{"compound": "As4Hf2Ni2Pd2Ti", "space_group": "Pm, no. 6", "method": "r2SCAN", "D_calc [g cm⁻³]": 9.534, "mean NN distance [angstrom]": 2.467, "lattice constant a [angstrom]": 6.433, "b-axis lattice constant [angstrom]": 3.808, "cell parameter along the c axis [angstrom]": 7.357, "lattice parameter β (conventional cell) [deg]": 90.63}
{"compound": "zirconium monoxide (ZrO)", "space_group": "C2/m, no. 12", "method": "r2SCAN", "D_calc [g cm⁻³]": 6.513, "mean NN distance [angstrom]": 2.212, "lattice constant a [angstrom]": 10.13, "b-axis lattice constant [angstrom]": 4.472, "cell parameter along the c axis [angstrom]": 6.318, "lattice parameter β (conventional cell) [deg]": 107.3}
{"compound": "In3Ni2Sn", "space_group": "Pn-3m, no. 224", "method": "r2SCAN", "D_calc [g cm⁻³]": 8.216, "mean NN distance [angstrom]": 2.671, "lattice constant a [angstrom]": 6.168, "mean Sn–neighbor distance (4 nearest neighbors) [angstrom]": 2.671, "mean In–neighbor distance (4 nearest neighbors) [angstrom]": 2.671}
{"compound": "AsBi3Na4Rb8", "space_group": "Imm2, no. 44", "method": "PBEsol", "D_calc [g cm⁻³]": 3.779, "mean NN distance [angstrom]": 3.484, "lattice constant a [angstrom]": 5.698, "b-axis lattice constant [angstrom]": 23.16, "cell parameter along the c axis [angstrom]": 9.841, "mean Bi–neighbor distance (3 nearest neighbors) [angstrom]": 3.312}
{"compound": "Mo5Ti4", "space_group": "I4/mmm, no. 139", "method": "r2SCAN", "D_calc [g cm⁻³]": 7.725, "mean NN distance [angstrom]": 2.687, "lattice constant a [angstrom]": 9.562, "cell parameter along the c axis [angstrom]": 3.156, "mean Ti–neighbor distance (14 nearest neighbors) [angstrom]": 2.965}
{"compound": "Pt4Si4Ti3", "space_group": "Immm, no. 71", "method": "r2SCAN", "D_calc [g cm⁻³]": 10.33, "mean NN distance [angstrom]": 2.442, "lattice constant a [angstrom]": 3.894, "b-axis lattice constant [angstrom]": 6.769, "cell parameter along the c axis [angstrom]": 12.64, "mean Ti–neighbor distance (6 nearest neighbors) [angstrom]": 2.793}
{"compound": "Au6Ca3Ge4Si2", "space_group": "Fmm2, no. 42", "method": "PBEsol", "D_calc [g cm⁻³]": 9.269, "mean NN distance [angstrom]": 2.621, "lattice constant a [angstrom]": 6.229, "b-axis lattice constant [angstrom]": 18.58, "cell parameter along the c axis [angstrom]": 10.21, "mean Ge–neighbor distance (5 nearest neighbors) [angstrom]": 2.575}
{"compound": "AuBrCl3Na5", "space_group": "Cm, no. 8", "method": "HSE06", "D_calc [g cm⁻³]": 3.370, "mean NN distance [angstrom]": 2.841, "lattice constant a [angstrom]": 13.67, "b-axis lattice constant [angstrom]": 4.065, "cell parameter along the c axis [angstrom]": 10.17, "lattice parameter β (conventional cell) [deg]": 119.7}
{"compound": "Cu3Mo2Pt6W", "space_group": "Cmmm, no. 65", "method": "r2SCAN", "D_calc [g cm⁻³]": 16.80, "mean NN distance [angstrom]": 2.686, "lattice constant a [angstrom]": 3.915, "b-axis lattice constant [angstrom]": 11.72, "cell parameter along the c axis [angstrom]": 7.482, "mean W–neighbor distance (12 nearest neighbors) [angstrom]": 2.751}
{"compound": "Co2NiPt3Si6", "space_group": "Pm, no. 6", "method": "r2SCAN", "D_calc [g cm⁻³]": 10.01, "mean NN distance [angstrom]": 2.337, "lattice constant a [angstrom]": 5.801, "b-axis lattice constant [angstrom]": 3.311, "cell parameter along the c axis [angstrom]": 8.045, "lattice parameter β (conventional cell) [deg]": 93.19}
{"compound": "tin sesquisulfide (Sn2S3)", "space_group": "R-3, no. 148", "method": "rev-vdW-DF2", "D_calc [g cm⁻³]": 4.428, "mean NN distance [angstrom]": 2.617, "lattice constant a [angstrom]": 6.675, "cell parameter along the c axis [angstrom]": 19.45, "mean Sn–neighbor distance (3 nearest neighbors) [angstrom]": 2.665, "experiment": "Sn2S3 (ottemannite, Pnma): density 4.87 g/cm³ (synthetic)"}
{"compound": "lanthanum lutetium oxide (LaLuO3)", "space_group": "C2/m, no. 12", "method": "HSE06", "D_calc [g cm⁻³]": 8.166, "mean NN distance [angstrom]": 2.259, "lattice constant a [angstrom]": 13.43, "b-axis lattice constant [angstrom]": 3.821, "cell parameter along the c axis [angstrom]": 6.438, "lattice parameter β (conventional cell) [deg]": 117.0}